Computed values

- hydrogen interstitial near the heterointerface of an amorphous Al2O3 film on amorphous SiO2, 1.5 Å into the amorphous SiO2 from interface 2, bonded to 1 O at charge +1, bonded to 1 Al at charge -1: TASK (remark: one site in one model; its depth differs with its charge; the same calculation in HSE06 missed its lab check) transition level above valence band of amorphous Al2O3 (+1/-1) 2.98 eV